First-principles data

IrMnZr (Imma), +0.75% (001) biaxial strain | DFT (PBEsol) | electronic density of states near the Fermi level (within about 0.2 eV): 0.993 states/eV per atom | highest spin moment of any atom: 2.209 Bohr magnetons | strain energy per atom: 1.724 meV atom⁻¹ | mean in-plane normal stress in the tension-positive convention: 2.457 GPa
MgHfTiO5 (Cmc21) | DFT (r2SCAN) | longest Hf–X distance (X = first-shell neighbor): 2.221 Å
SnC (P63mc) | DFT (r2SCAN) | directionally averaged hole effective mass (harmonic mean): 0.237 mₑ
BaKAs (P-62m) | DFT (PBEsol) | average volume per atom: 33.9 Å³ per atom
AlInSb2 (R3m), -1% (0001) biaxial strain | rev-vdW-DF2 (remark: without LO-TO splitting) | maximum zone-center phonon frequency (no LO-TO splitting): 300 1/cm
MoLa2O6 (I-42m), under 6 GPa pressure | DFT (r2SCAN) | median of the optical transition energies: 8.383 eV
NiRh2Ru7 (P3m1), -3% (0001) biaxial strain | optB86b-vdW | electronic density of states near the Fermi level (within about 0.2 eV): 0.980 states/eV per atom
YSi2 (P6/mmm), under +3.38% shear between [1-100] and [11-20] | DFT (PBEsol) (remark: doubtful: the k-mesh, or the interpolation on it, may be too coarse) | strain energy per atom: -1.608 meV atom⁻¹ | shearing stress (τ): -0.339 GPa
ZnCsP (P-6m2), ε = -2.4% along [1-100], all other strain components zero | DFT (PBEsol) | directionally averaged hole effective mass (harmonic mean): 0.259 mₑ | strain energy per atom: 5.332 meV atom⁻¹ | σ (uniaxial, tension positive): -2.548 GPa
Cu4Ni (P42/m), under 8 GPa pressure | optB88-vdW | electronic density of states near the Fermi level (within about 0.4 eV): 0.469 states/eV per atom
Cu3MoTe4 (P-43m) | PBEsol+DMFT | long-time d-shell moment in the paramagnet (maximum over sites): 0.598 Bohr magnetons | maximum equal-time d-shell moment: 1.883 Bohr magnetons | mass enhancement factor: 1.268
W3TaSe8 (P-6m2), -0.8% (0001) biaxial strain | r2SCAN+rVV10 | electronic density of states near the Fermi level (within about 0.4 eV): 0.208 states/eV per atom
SnHf2S2Se4 (P3m1), under 1 GPa pressure | DFT-LDA | computed minimum direct band gap: 1.185 eV
GaInSSe (R3m), +1.6% (0001) biaxial strain | evGW@r2SCAN | computed band gap: 1.55 eV
ZrSi5N8 (F-43m), fixed GeSi5N8 cell | DFT (PBEsol) (remark: without LO-TO splitting) | maximum zone-center phonon frequency (no LO-TO splitting): 1140 1/cm
Ge2H4O2SSe (Pc), at 1 GPa | HSE06+D3 | computed minimum direct band gap: 3.772 eV | directionally averaged hole effective mass (harmonic mean): 1.000 mₑ
Hf5S4 (I4/m) | DFT (r2SCAN) | mass per unit volume: 9.630 g/cm3 | average nearest-neighbour interatomic distance: 2.637 Å | unit-cell edge length a: 10.15 Å | c lattice constant: 3.413 Å | mean S-site bond distance (CN = 6): 2.656 Å
Mg2FePN4 (Fmm2) | vdW-DF-C09 | magnetization M: 0.00 μB/atom
WNb2VSi4 (Pmmm), under 12 GPa pressure | DFT (r2SCAN) | average volume per atom: 13.8 Å³ per atom
Ti2SiAsTe2 (P-4m2) | HSE06+D3(BJ) | electronic density of states near the Fermi level (within about 0.2 eV): 0.271 states/eV per atom | shear modulus (VRH average): 55.81 GPa | VRH Young's modulus: 134.1 GPa | C11: 208.1 GPa | C12: 64.00 GPa | C13: 44.45 GPa
C5H8S3 (C2/c) | TASK | computed minimum direct band gap: 2.945 eV
NbTl3O4 (I-42m) | mBJ | directionally averaged hole effective mass (harmonic mean): 1.070 mₑ
Mg2CdS2Te (Cmc21), +4.5% biaxial strain in the (001) plane | r2SCANh | computed band gap: 2.82 eV
C6Br6 (P21/c) | r2SCAN+D4+SOC | electron band mass: 0.66 mₑ